{"formula": "CsCaHgCl₅", "sg": "No. 15", "xc": "r²SCAN+rVV10", "number of electrons in occupied 5p states per Cs atom": 6.0, "VBM-referenced center of mass of the occupied Cs 5p partial DOS [eV]": -5.70, "number of electrons in occupied 5d states per Hg atom": 10, "VBM-referenced center of mass of the occupied Hg 5d partial DOS [eV]": -4.96, "number of electrons in occupied 3p states per Cl atom": 5.7, "VBM-referenced center of mass of the occupied Cl 3p partial DOS [eV]": -1.04}
{"formula": "NiPtTe₂", "sg": "No. 160", "xc": "r²SCAN+rVV10", "⟨V_Bader⟩(Ni) [Å^3]": 12.1, "⟨V_Bader⟩(Pt) [Å^3]": 20.0, "⟨V_Bader⟩(Te) [Å^3]": 26.7}
{"formula": "Sc2MgPt4In", "sg": "P4/mmm", "xc": "r2SCAN meta-GGA", "size of the In NMR quadrupolar coupling CQ [MHz]": 9.34, "frequency of the uppermost In NQR line [MHz]": 1.56}
{"formula": "Ni₄GaB", "sg": "No. 71", "xc": "r2SCAN meta-GGA", "nearest-neighbour B–B distance [Å]": 1.70, "dNN(Ni–B) [Å]": 1.92, "dNN(Ni–Ga) [Å]": 2.46}
{"formula": "V₆CrSn", "sg": "No. 200", "xc": "r2SCAN meta-GGA", "reflectance dip wavelength [nm]": 440, "dip reflectivity R_dip [%]": 56}
{"formula": "Ni₂Fe₃Nb(PO₄)₆", "sg": "No. 146", "xc": "r²SCAN+U", "valence band effective density of states Nv at 300 K [cm^-3]": 2e+20, "valence-band separation Ev1 − Ev2 within the VBM spin channel [eV]": 0.01, "separation of the valence-band edges of the two spin channels [eV]": 0.01}
{"formula": "ordered K₀.₅Na₀.₅TlO", "sg": "No. 8", "xc": "r²SCAN shifted to the HSE06 gap", "zero-frequency electronic refractive index": 2.24, "electronic part of the relative permittivity (εel)": 5.04, "index of refraction n for 589 nm light": 2.49, "long-wavelength refractive-index anisotropy": 0.073, "birefringence (λ = 589 nm)": 0.093, "lowest photon energy with direct absorption coefficient α_dir ≥ 1 μm⁻¹ [eV]": 2.37}
{"formula": "Ca₃NTe", "sg": "No. 221", "xc": "r2SCAN meta-GGA", "absorption cross section per unit volume of a small sphere in water from 400 to 700 nm [μm²/μm³]": 9.5, "absorption cross section per unit volume of a small sphere in water from 700 to 1350 nm [μm²/μm³]": 27}